product complex of the gas-phase silylation Ru(CH2CHCH2)2(cod) + SiH4 → Ru(CH2CHCH2)(SiH3)(cod) + CH3CHCH2, singlet; cod: 1,5-cyclooctadiene
functional: ωB97X-D3(BJ)
separation of the hydrogen and carbon atoms between which the reaction forms a bond: 1.10 angstrom
MBO(H–C) for the bond formed during the reaction: 0.95

pre-reactive complex for the protonolysis reaction Ta(CH₃)(OH)₂Cl₂ + H₂O → Ta(OH)₃Cl₂ + CH₄ in the gas phase, singlet
functional: ωB97X-D3(BJ)
separation of the hydrogen and carbon atoms between which the reaction forms a bond: 2.67 angstrom
MBO(H–C) for the bond formed during the reaction: 0.00